Simulation summary

Q: What does HISS + transition-state theory with r²SCAN prefactors give for the interstitial H2 molecule in InGaZnO4 (amorphous, low density, 5.24 g/cm³) (average over sites adjacent to voids) (remark: a learned potential made the glass; not checked against measurements)?
A: The log10 k, k in s⁻¹, for the lowest-barrier conversion H2 → one H on metal + one hydroxyl, charge state 0, 100 °C is 3.3, the log10 k, k in s⁻¹, for the lowest-barrier conversion H2 → one H on metal + one hydroxyl, charge state 0, 250 °C is 5.4 and the log10 k, k in s⁻¹, for the lowest-barrier conversion H2 → one H on metal + one hydroxyl, charge state 0, 400 °C is 6.6.